First-principles data

SrCu (R-3m), -0.75% biaxial strain in the (0001) plane; SCAN+rVV10; density of states within about 0.2 eV of the Fermi level: 0.537 states/eV per atom; mean Fermi velocity: 5.271 10⁵ m/s